DFT results

Compound	System	Method	Remark	Core-level Hf 4f7/2 binding-energy shift (relative to the substrate's own line) [eV]
amorphous HfO2 with 6.7 OH per nm²	Hf atom (bonded to 4 Cl, and to 2 O of the surface) of intact adsorbed HfCl4, coverage 0.84 per nm²	PBEsol ΔSCF on r²SCAN+rVV10 geometries	its lab check passed, but had no case like this; one small patch, and a learned potential made the glass; less sure for a transition metal in a compound	1.12